Computed values

According to r2SCAN, Rb3K2PuO6 (space group C2/m) has a net magnetization of 0.051 T. At the r²SCAN+rVV10 level, PuICl (space group C2/m) shows a net magnetization of 0.71 T and a spin polarisation at the Fermi level of 100 %. At the r2SCAN level, LuFe4B (space group P6/mmm) shows a net magnetization of 1.28 T and a spin polarisation at the Fermi level of -6 %. In the lab, it shows a saturation moment per atom of 0.87 μB (CeCo4B type, 4.2 K). At the r²SCAN+U level, CoPa4O10 (space group I4/m) shows a net magnetization of 0.060 T and a spin polarisation at the Fermi level of -99 %. According to r²SCAN+U, CaCu2GaF8 (space group C2/m) has a net magnetization of 0.076 T and a spin polarisation at the Fermi level of -100 %. According to r2SCAN, CaPuGe2O7 (space group C2) has a net magnetization of 0.29 T. According to r2SCAN, EuC2O2N2 (space group R3c) has a net magnetization of 0.98 T. At the r²SCAN+U level, Ba3GaPu2O9 (space group P3) shows a net magnetization of 0.36 T. According to r²SCAN+rVV10, Rb2HgPaCl6 (space group R3) has a net magnetization of 0.030 T. According to r2SCAN, perovskite-type LaRh3B has a net magnetization of 0.083 T and a spin polarisation at the Fermi level of -30 %. According to r2SCAN, ScNbCo2 (space group P4/mmm) has a net magnetization of 0.41 T and a spin polarisation at the Fermi level of 70 %. At the r²SCAN+U level, Rb2MnU3O11 (space group R-3c) shows a net magnetization of 0.23 T.